Calculated properties

Calculations on substitutional indium on the silicon site in monoclinic Zr$_3$GeSi (C2/m) (substitution level 1/6) with DFT-PBEsol yield a density of electronic states g(E) within roughly 0.4 eV on either side of the Fermi level of 0.718 states/eV per atom. Calculations on monoclinic Ba$_3$Pd$_2$Ag$_7$ (C2/m) with DFT-HSE06 yield a density of electronic states g(E) within roughly 0.4 eV on either side of the Fermi level of 0.381 states/eV per atom. With DFT-HSE06, we obtain for the (110) face of orthorhombic aluminum selenide (Al$_2$Se$_3$) (Imm2) (10.9-Å-thick slab) a calculated direct band gap of 3.070 eV. When bulk Al2Se3 (wurtzite, P63mc) is measured, the band gap is 3.1 eV (298 K). With AM05, we obtain for tetragonal MgY$_2$CoC (P4/mmm) a density of electronic states g(E) within roughly 0.4 eV on either side of the Fermi level of 0.625 states/eV per atom. With DFT-HSE06, we obtain for a neutral antimony vacancy defect (site 3 of 3) in a sheet of Sb$_6$STe$_8$ (30-atom cell, μ$_i$ = μ$_i$(pure element)) (remark: doubtful: it includes the strain energy of another functional's geometry) a ΔE$_f$ of 1.94 eV. With DFT-r2SCAN, we obtain for the (101) face of tetragonal Y$_3$AgZn$_2$ (P4/mmm) (13.4-Å-thick slab) a γ$_{surf}$ of 1.39 J/m^2. With PET-OMat-S (machine-learned potential), we obtain for monoclinic Ca$_2$Zn$_2$AsPH$_2$ (Cm) a compression modulus of 56 GPa. With DFT-r2SCAN, we obtain for substitutional bromine on the oxygen site in LiNbO3-type zinc metastannate (substitution level 1/24) a cell parameter a of 5.345 Å, a c of 14.43 Å, an average nearest-neighbor distance at the 4-coordinate dopant site of 2.560 Å and a relative change in volume per atom of 5.866 %. Calculations on cubic Ta$_3$Mn (Pm$\bar{3}$n) with PBEsol+DMFT yield a long-time d-shell moment in the paramagnet (maximum over sites) of 0.834 Bohr magnetons and a largest instantaneous d-shell magnetic moment of 2.255 Bohr magnetons. With DFT-r2SCAN, we obtain for the (001) face of cubic tin dioxide (SnO$_2$) (Fd$\bar{3}$m) (4.5-Å-thick slab) a calculated direct band gap of 1.767 eV. Experiment gives bulk SnO2 (rutile, P42/mnm) a band gap of 3.7 eV (0 K). Calculations on substitutional tellurium on the phosphorus site in tetragonal LaPd$_4$P$_2$ (P4$_2$/mnm) (substitution level 1/8) with optB88-vdW yield a density of electronic states g(E) within roughly 0.4 eV on either side of the Fermi level of 0.618 states/eV per atom. Calculations on a (110) thin film of Pd$_2$AgGa (roughly 8 Å in thickness, outermost Ag sites occupied by Cd) with DFT (LDA) yield a density of electronic states g(E) within roughly 0.2 eV on either side of the Fermi level of 0.380 states/eV per atom. With PET-OMat-S (machine-learned potential), we obtain for La2CSe (R-3m) an isotropic shear modulus μ (Hill approximation) of 43.43 GPa, an E$_{VRH}$ of 109.4 GPa, a ν$_H$ of 0.260, a speed of sound (longitudinal, polycrystalline) of 4.650 km/s, a speed of sound (shear waves, polycrystal) of 2.650 km/s and a Debye temperature from elastic wave velocities of 300.9 K. With DFT-HSE06, we obtain for Co2Ni3Al2 (C2/m) a density of electronic states g(E) within roughly 0.2 eV on either side of the Fermi level of 0.280 states/eV per atom and a spin polarisation near the Fermi level of -14.99 %. With DFT-PBEsol, we obtain for substitutional gold on the copper site in cubic NbCo$_2$Cu (Fm$\bar{3}$m) (substitution level 1/8) a ΔE$_{sub}$ of 0.21 eV. With DFT-PBEsol, we obtain for Re substituting for W in WO3 (Pm-3m) (1 in 8) (remark: doubtful) a ΔE$_{sub}$ of 1.56 eV. Calculations on substitutional ruthenium on the iron site in rhombohedral Mg$_2$FeTaO$_6$ (R3) (substitution level 1/4) with DFT-r2SCAN (remark: not the ground state) yield a ΔE$_{sub}$ of 2.31 eV. With DFT-HSE06, we obtain for the (001) face of orthorhombic Ca$_3$Mg$_2$In$_2$ (Immm) (10.5-Å-thick slab) a work function of 2.49 eV. With DFT-r2SCAN, we obtain for substitutional scandium on the zirconium site (4-fold site) in tetragonal Zr$_5$Ni$_4$Al (P4/m) (substitution level 1/15) a ΔE$_{sub}$ of -0.14 eV. Calculations on a neutral Rh-on-In antisite in Nb2Rh2InSb (I-42d) (24-atom cell) with DFT-PBEsol (remark: doubtful: the moment doesn't fit the electron count, so bands are partly filled on this k-mesh) yield a net μ$_{spin}$ per cell of 0.969 Bohr magnetons and a largest atomic spin magnetic moment of 0.311 Bohr magnetons. Calculations on the (100) face of tetragonal HfZrCN (I$\bar{4}$m2) (4.6-Å-thick slab) with DFT-PBEsol yield a γ$_{surf}$ of 1.88 J/m^2. Calculations on the (100) face of tetragonal Ni$_4$Cu$_3$Al (I4/mmm) (5.4-Å-thick slab) with HSE12s (remark: doubtful: it includes the strain energy of another functional's geometry) yield a γ$_{surf}$ of 1.81 J/m^2. With DFT-r2SCAN, we obtain for substitutional iodine on the tellurium site (4-fold site) in rhombohedral Ir$_3$Te$_8$ (R$\bar{3}$) (substitution level 1/32) a cell parameter a of 9.271 Å, a c of 11.16 Å, an average nearest-neighbor distance at the 4-coordinate dopant site of 2.943 Å and a relative change in volume per atom of 0.782 %. With AM05, we obtain for ZnCd2Hg2Se2Te3 (Cm) (remark: doubtful: the gap is so narrow that the bands may be crossed or inverted) a calculated band-gap energy of 0.08 eV. With r2SCAN+SOC, we obtain for substitutional antimony on the arsenic site in orthorhombic Sr$_5$BiAs$_2$ (Fmmm) (substitution level 1/8) (remark: doubtful: it includes the strain energy of another functional's geometry) a ΔE$_{sub}$ of 0.49 eV. With HSE06+D3(BJ), we obtain for substitutional tellurium on the selenium site (site 2 of 5) in triclinic Ti$_2$Sn$_3$Se$_{10}$ (P$\bar{1}$) (substitution level 1/20) a density of electronic states g(E) within roughly 0.4 eV on either side of the Fermi level of 0.192 states/eV per atom. Calculations on the (110) face of orthorhombic Ca$_4$AgCuN$_2$ (Amm2) (4.3-Å-thick slab) with DFT-r2SCAN yield a γ$_{surf}$ of 1.31 J/m^2. With HISS, we obtain for a (11$\bar{2}$0) thin film of PbSnTe$_2$ (~9 Å thick ({110} of the parent cubic lattice), outermost Te replaced by Se) an ionization potential of 4.96 eV. Calculations on a neutral Ta-on-Zr antisite in ZrTaSeTe3 (P3m1) (24-atom cell, from the pure elements) with PET-OMAD-S (machine-learned potential) (remark: doubtful: it includes the strain energy of another functional's geometry) yield a ΔE$_f$ of 1.87 eV. With HSE06+D3(BJ), we obtain for a sheet of Hf4ZrSe8Te2 (Cm) (2 layers) (remark: doubtful: this k-mesh is coarse for a metal) a CBM depth below vacuum of 4.88 eV. With DFT-r2SCAN, we obtain for neutral interstitial oxygen in trigonal SrRuCoO$_6$ (P312) (27 atoms per supercell) (remark: doubtful) a displacement d$_{max}$ of the most displaced host atom of 0.494 Å. Calculations on the (010) face of orthorhombic Sc$_6$Au$_5$Ag (Cmmm) (21.5-Å-thick slab) with DFT-HSE06 yield a work function of 3.70 eV.